Simulation summary

With DFT (r2SCAN), we obtain for Mg3Pd2Zn9 (Immm) an absorption cross section per unit volume of a small sphere in water from 400 to 700 nm of 13 μm²/μm³ and an absorption cross section per unit volume of a small sphere in water from 700 to 1350 nm of 2.7 μm²/μm³.
Calculations on CeAgPb (#186) with DFT (r2SCAN) yield an unscreened plasma frequency of 0.49 eV, a √⟨v_F²⟩ of 2.49 ×10⁵ m/s, a bulk resistivity × electron mean free path of 557 ×10⁻¹⁶ Ω m², a lowest plasma frequency ω_p of 0.37 eV, a highest plasma frequency ω_p in any direction of 0.54 eV and a best-axis ρλ of 485 ×10⁻¹⁶ Ω m².
With DFT (r2SCAN), we obtain for RbPuS4 (P4/nbm) an absolute value of the spin moment μ_S at the Pu site (SOC included) of 4.57 Bohr magnetons and a total spin magnetization with SOC of 4.84 μB per formula unit.
With DFT (r2SCAN), we obtain for YPt₄In₆ (#121) an absorption cross section per unit volume of a small sphere in water from 400 to 700 nm of 10 μm²/μm³ and an absorption cross section per unit volume of a small sphere in water from 700 to 1350 nm of 4.1 μm²/μm³.
With DFT (r2SCAN), we obtain for uranium trisilicide (#221) an unscreened plasma frequency of 5.41 eV, a √⟨v_F²⟩ of 6.36 ×10⁵ m/s and a bulk resistivity × electron mean free path of 11.8 ×10⁻¹⁶ Ω m².
Calculations on V₃Fe₂ (#123) with DFT (r2SCAN) yield a mean atomic volume of 12.7 A^3/atom.
With DFT (r2SCAN), we obtain for YSc₃Fe (#221) an absorption cross section per unit volume of a small sphere in water from 400 to 700 nm of 15 μm²/μm³ and an absorption cross section per unit volume of a small sphere in water from 700 to 1350 nm of 6.8 μm²/μm³.
Calculations on Mg₂Ru₁₂P₇ (#174) with DFT (r2SCAN) yield an absorption cross section per unit volume of a small sphere in water from 400 to 700 nm of 11 μm²/μm³ and an absorption cross section per unit volume of a small sphere in water from 700 to 1350 nm of 3.4 μm²/μm³.